DFT results

compound  space group  system  functional  remark  result
an extra Ru atom in amorphous La2O3  -  charge 0, mean over cells' lowest sites  PBEsol on r2SCAN geometries  not checked against measurements; a learned potential made the glass; the glass settled further in some cells; this method may prefer other sites  dissolution energy relative to bulk Ru 2.64 eV; solution energy relative to a free Ru atom -5.13 eV
FSG (SiOF) with 7 at.% F (modeled as Si36F8O68)  -  one Ar atom, most favorable site in one cell, center to nearest glass atom 3.15 Å before insertion, shortest contact after insertion 3.17 Å for Ar–F  rev-vdW-DF2 on r2SCAN+rVV10 geometries  not checked against measurements; the glass is a bond-switching model  gas insertion energy E_ins (w.r.t. the free gas, negative for binding) -0.25 eV
MoN  Pnma  interstitial Ag  r2SCAN meta-GGA  not checked against measurements; the perfect host can distort, which makes this less sure; it pushes an atom of N off its site  dissolution energy of Ag, referenced to bulk Ag 10.07 eV
orthorhombic NiSi  Pnma, no. 62  H bound to the Si vacancy, H coordinated by 3 Ni, vacancy formation energy included, H referenced to H2 gas and removed Si to elemental Si  PBEsol on rescaled r2SCAN geometries  not checked against measurements  solution energy without ZPE correction 1.72 eV; solution energy with zero-point vibrational energy (ZPVE) evaluated at the r2SCAN level 1.75 eV
hexagonal Ti5Si3  P63/mcm, no. 193  substitutional cobalt impurity at the silicon site, rich conditions defined by equilibrium with the elemental solids or by vacancy formation energies falling to zero, other intermetallic or compound phases disregarded  r2SCAN meta-GGA  not checked against measurements  defect formation energy of dissolved Co, Ti-rich chemical potentials, bulk Co reference 0.04 eV; defect formation energy of dissolved Co, Si-rich chemical potentials, bulk Co reference 2.22 eV
cubic Mo  Im-3m, no. 229  fluorine interstitial defect, most stable position, F coordination: 4 Mo, F source: F2(g)  RPBE on rescaled r2SCAN geometries  not checked against measurements  solution energy without ZPE correction 1.98 eV; solution energy with zero-point vibrational energy (ZPVE) evaluated at the r2SCAN level 2.04 eV
cubic Al3Sc  Pm-3m, no. 221  substitutional nickel impurity at the scandium site  optB86b-vdW on r2SCAN geometries  not checked against measurements  E_sol(Ni), μ_Ni = E_bulk(Ni), μ_Sc = E_bulk(Sc) 1.89 eV
ordinary-density a-SiO2 constructed with a bond-switching algorithm  -  one NH3 molecule, most favorable site in one cell, center to nearest glass atom 2.11 Å before insertion, shortest contact after insertion 1.90 Å for N–Si  rev-vdW-DF2 on r2SCAN+rVV10 geometries  not checked against measurements; the glass is a bond-switching model  gas insertion energy E_ins (w.r.t. the free gas, negative for binding) -0.81 eV